Computed values

## cobalt silicide (Co3Si) (P63/mmc, hexagonal), Al-on-Si substitution (Al_Si), 1 in 6
r2SCAN-L results
remark: doubtful: the cells may be in different spin or electronic states, so their differences needn't come from the stated change
substitution energy: -0.13 eV